Calculated properties

## polar o-phase HfO2 (Pca2_1) doped with Y on 6.25% of cation sites, with 1.56% of the O sites vacant for charge compensation and a further 3.12% vacant uncompensated, zero stress, single Hf30Y2O61 SQS, single domain, axis 1 ∥ long axis, axis 3 ∥ P (fluorite reference)
LDA results
remark: not checked against measurements; an electronic state is unsure
elastic constant C11: 393 GPa
elastic constant C22: 380 GPa
elastic constant C33: 358 GPa
elastic constant C23: 130 GPa
elastic constant C13: 131 GPa
elastic constant C12: 166 GPa

## amorphous oxide of In and Zn in the atomic ratio 5:1, O atom (bonded to 4 In; 3.80 Å from the defect) at an O vacancy holding one H (charge +1; as H on metal; the missing O was bonded to 4 In; nearest metals In at 2.2 Å, In at 2.3 Å, In at 2.5 Å, In at 2.7 Å and Zn at 2.9 Å)
r2SCAN results
remark: such values missed their lab check; a learned potential made the glass
quadrupole coupling C_Q of ¹⁷O: -2.35 MHz
field-gradient asymmetry η: 0.16

## wurtzite AlN (P63mc), Y on Al's site, neutral, averaged over directions
r2SCAN + T-matrix and Boltzmann transport results
remark: this method missed its lab check
lattice thermal conductivity at 300 K (1e17 defects/cm³): 342 W/(m K)
lattice thermal conductivity at 300 K (1e18 defects/cm³): 327 W/(m K)
lattice thermal conductivity at 300 K (1e19 defects/cm³): 261 W/(m K)
lattice thermal conductivity at 300 K (1e20 defects/cm³): 134 W/(m K)
lattice thermal conductivity at 300 K (1e21 defects/cm³): 42.0 W/(m K)

## Si(100)-(2×1), with one H on each dimer atom, etch step (*Si)2(*SiH)SiF + HF(g) + NH3(g) → (*Si)2SiF2 + *SiH2 + NH3(g) (HF breaking the Si-Si dimer bond, with NH3 as the proton's relay), 1.18 nm² cell
ωB97M-V//r2SCAN+rVV10 results
remark: r2SCAN+rVV10 missed its lab check on barriers; a higher saddle may lie on the way; the saddle covers only a later part of the step; the saddle covers only part of the step
reverse barrier (from the adsorbed products): 1.40 eV